DFT results

HSE gives S_Si-Ni_i in diamond cubic silicon (charge +1, spin 1/2, about C1 symmetry, nucleus: Si with 4 Si at 2.35 to 2.37 Å, 4.79 Å from the atom with the most spin) (remark: the isotropic part lacks core polarization) an isotropic ²⁹Si hyperfine coupling a of -31.9 MHz and an axial ²⁹Si hyperfine coupling b (A∥ = a + 2b) of -2.49 MHz.
PBEsol on HSE06 geometries predicts that As_Si-B_C in 4H-silicon carbide (4H polytype, charge +1, spin 1/2, on the quasi-cubic site of C and the quasi-cubic site of Si, about C1 symmetry, nucleus: Si with 3 C at 1.88 to 1.89 Å and 1 B at 1.93 Å, 1.93 Å from the atom with the most spin) (remark: probably depends on the cell's size; the isotropic part lacks core polarization) has an isotropic ²⁹Si hyperfine coupling a of 10.7 MHz and an axial ²⁹Si hyperfine coupling b (A∥ = a + 2b) of 0.32 MHz.